r²SCAN+rVV10 gives Sc3TiMnP5 in P4/nmm a total magnetic moment per atom of 0.0 μB per atom. r2SCAN predicts that ScZr4Ti3Fe16 in R3m has a total magnetic moment per atom of 1.1 μB per atom. r2SCAN gives Ba2LuO3(O2) in P21/c a total magnetic moment per atom of 0.0 μB per atom. r²SCAN+rVV10 gives boron bismuthide in Im-3 a total magnetic moment per atom of 0.0 μB per atom. r2SCAN predicts that Pd2SnF12 in R-3 has a total magnetic moment per atom of 0.0 μB per atom. r²SCAN+rVV10 predicts that SnWSe5 in P1 has a total magnetic moment per atom of 0.0 μB per atom. r2SCAN gives MgZn7Co16S32 in P-43m a total magnetic moment per atom of 0.0 μB per atom. r2SCAN gives BaIn2Se4 in I422 a total magnetic moment per atom of 0.0 μB per atom. PBEsol predicts that tetrairon nitride in I4/mmm has a total magnetic moment per atom of 1.6 μB per atom. In experiments on Fe4N (γ', Pm-3m), the saturation moment per atom is 1.8 μB (0 K). r²SCAN+U predicts that Fe3MoO6 in R3 (remark: the magnetic order is undecided) has a total magnetic moment per atom of 0.0 μB per atom. r2SCAN gives Mg4V4Cr5Cu4Zn3Sn4 in C2/m a total magnetic moment per atom of 0.0 μB per atom. r2SCAN gives Sc29Ta8Ag38Al5 in I-42m a total magnetic moment per atom of 0.0 μB per atom. r2SCAN predicts that Ti10RhSb5 in I422 has a total magnetic moment per atom of 0.0 μB per atom. r2SCAN gives MoNi2Si2 in P21/m a total magnetic moment per atom of 0.0 μB per atom. r2SCAN predicts that Sc5C2 in P21/m (remark: the magnetic order is undecided) has a total magnetic moment per atom of 0.0 μB per atom. r2SCAN gives FeNi2Sn3 in Cmmm a total magnetic moment per atom of 0.0 μB per atom. r2SCAN predicts that Ca3LaFe4Sn12 in Pm-3n has a total magnetic moment per atom of 0.0 μB per atom. r2SCAN predicts that Pd6Te in R-3m has a total magnetic moment per atom of 0.0 μB per atom. r2SCAN predicts that Be23Si3P14 in Pm has a total magnetic moment per atom of 0.0 μB per atom. r2SCAN gives BaPdAl2O5 in C2 a total magnetic moment per atom of 0.0 μB per atom. r2SCAN gives Zn2MoO5 in C2/m a total magnetic moment per atom of 0.0 μB per atom. r2SCAN predicts that SZO in R-3c has a total magnetic moment per atom of 0.0 μB per atom. r2SCAN predicts that MgInN in P2221 has a total magnetic moment per atom of 0.0 μB per atom. r2SCAN gives LiAsN2 in I-42d a total magnetic moment per atom of 0.0 μB per atom. r²SCAN+rVV10 predicts that AgSbTeSe in P3m1 has a total magnetic moment per atom of 0.0 μB per atom. r2SCAN gives SrMn2Co2Al2Ge2 in P4mm (remark: the magnetic order is undecided) a total magnetic moment per atom of 0.0 μB per atom. PBEsol predicts that SrAu5Al2As in Pmma has a total magnetic moment per atom of 0.0 μB per atom. PBEsol gives Rh2Sn6Ge in Pmmn a total magnetic moment per atom of 0.0 μB per atom. r²SCAN+rVV10 gives 3C-SiC in F-43m a total magnetic moment per atom of 0.0 μB per atom. HSE06 gives NiPtS2 in Pmna a total magnetic moment per atom of 0.0 μB per atom. r²SCAN+D4 predicts that LaIBr in R3m (remark: the magnetic order is undecided) has a total magnetic moment per atom of 0.3 μB per atom. r²SCAN+rVV10 gives Nd2Pd3Sb4 in P63/mcm (remark: 4f moments left out) a total magnetic moment per atom of 0.0 μB per atom.